orthorhombic ScZr2Zn2 (Cmcm) was studied in r2SCAN meta-GGA, where its reflectance (λ = 450 nm) equals 55 %, its reflectance (λ = 550 nm) equals 56 %, its reflectance (λ = 633 nm) equals 54 % and its reflectance (λ = 650 nm) equals 55 %.
Within r2SCAN meta-GGA, tetragonal La2MgAu3Al4 (P-4m2) is found to have a reflectance (λ = 450 nm) of 51 %, a reflectance (λ = 550 nm) of 50 %, a reflectance (λ = 633 nm) of 48 % and a reflectance (λ = 650 nm) of 48 %.
Within r2SCAN meta-GGA, cubic Y6In2CO (Fm-3m) is found to have a reflectance (λ = 450 nm) of 52 %, a reflectance (λ = 550 nm) of 50 %, a reflectance (λ = 633 nm) of 54 % and a reflectance (λ = 650 nm) of 53 %.
Within r2SCAN meta-GGA, hexagonal Mg2Ni3Zn (P63/mmc) is found to have a reflectance (λ = 450 nm) of 43 %, a reflectance (λ = 550 nm) of 61 %, a reflectance (λ = 633 nm) of 69 % and a reflectance (λ = 650 nm) of 69 %.
Within r2SCAN meta-GGA, tetragonal NbPd9Au2 (P4/mmm) is found to have a reflectance (λ = 450 nm) of 58 %, a reflectance (λ = 550 nm) of 61 %, a reflectance (λ = 633 nm) of 66 % and a reflectance (λ = 650 nm) of 67 %.
monoclinic Zr4NS5 (C2/m) was studied in r2SCAN meta-GGA, where its reflectance (λ = 450 nm) equals 36 %, its reflectance (λ = 550 nm) equals 42 %, its reflectance (λ = 633 nm) equals 51 % and its reflectance (λ = 650 nm) equals 50 %.
cubic Mo2Ru6B (Fm-3m) was studied in r2SCAN meta-GGA, where its reflectance (λ = 450 nm) equals 65 %, its reflectance (λ = 550 nm) equals 67 %, its reflectance (λ = 633 nm) equals 71 % and its reflectance (λ = 650 nm) equals 71 %.
tetragonal Ag3F4 (I4/mmm) was studied in r2SCAN meta-GGA, where its reflectance (λ = 450 nm) equals 6 %, its reflectance (λ = 550 nm) equals 2 %, its reflectance (λ = 633 nm) equals 0.0 % and its reflectance (λ = 650 nm) equals 1 %.